Simulation summary

We ran LAK on r2SCAN geometries on a Zn atom (bonded to 5 O; 3.25 Å from the defect) at an O vacancy (charge 0; the missing O was bonded to 2 In, 1 Ga and 1 Zn; nearest metals In at 1.9 Å, Zn at 2.0 Å, Ga at 2.0 Å, In at 2.1 Å and Zn at 3.3 Å) in InGaZnO4 in the amorphous phase (remark: such values missed their lab check; a learned potential made the glass) and found that its QCC C_Q for Zn-67 is 18.1 MHz.